First-principles data

[r²SCAN] HgBe31Te32 (P-43m): ΔH_f = -0.45 eV atom⁻¹
[HSE06] Ga7BN8 (Cm, no. 8): ΔH_f = -0.52 eV atom⁻¹
[r²SCAN] Hf2AlN MAX phase: bulk modulus = 166 GPa
[r²SCAN] Li2La8Si6O24(O2) (P-3, no. 147): crystallographic density D_x = 5.04 g/cm3, energy above the convex hull of competing phases = 13 meV/atom, atomization energy per atom = 6.60 eV atom⁻¹
[r2SCAN+rVV10] Pt3In2P2 (R-3m, no. 166), (11-20) facet: work function φ = 5.01 eV
[r²SCAN] Ni6OsPt8Zn (I4/mmm): largest atomic magnetic moment = 0.86 μ_B, magnetization = 0.38 T, magnitude of the spin polarisation P at the Fermi energy = 41 %, lowest energy among non-FM spin configurations, referenced to FM = 27 meV per magnetic atom
[the study of a defect (r2SCAN, against HSE06's band edges)] Be2PoTe (P-4m2, no. 115), H_i center: E_f(defect) at E_F = (E_V + E_C)/2 for the most favorable chemical potentials = 1.71 eV
[r²SCAN] B20 manganese monogermanide, (110) facet: work function φ = 4.68 eV
[r2SCAN+rVV10] Sc18Sn4N17 (P-3m1): weighted surface energy of the Wulff shape = 1.09 J/m², surface area fraction of the dominant form on the equilibrium crystal shape = 69 %, flatness of the equilibrium crystal shape = 4.3, Wulff shape elongation = 1, degree of sphericity of the equilibrium crystal habit = 0.63, 5 nm particle formation energy = -1.818 eV atom⁻¹
[r2SCAN+rVV10] RbKCuTaSe4 (F222, no. 22): crystallographic density D_x = 4.84 g/cm3, energy above the convex hull of competing phases = 2 meV/atom, atomization energy per atom = 4.23 eV atom⁻¹
[r²SCAN] Mn6B2C (C2/m) (remark: the magnetic order is undecided): net magnetic moment μ = 0.38 Bohr magnetons per atom
[r²SCAN] Hf3VC3N (I4132, no. 214), (100) facet: work function φ = 3.34 eV
[r²SCAN] Cu15Sb4BTe20 (I-4, no. 82): ΔH_f = -0.07 eV atom⁻¹
[r²SCAN] Pt11Ge6 (P-4m2, no. 115), (001) facet: surface formation energy = 0.92 J/m²
[r2SCAN+rVV10] HoErTaB6 (P-6m2): crystallographic density D_x = 10.06 g/cm3, energy above the convex hull of competing phases = 13 meV/atom, electronic DOS g(E_F) = 0.18 per eV per atom
[HSE06] Sn2SeS (R3m, no. 160): computed smallest direct gap = 0.27 eV, computed E_g (with SOC) = 0.14 eV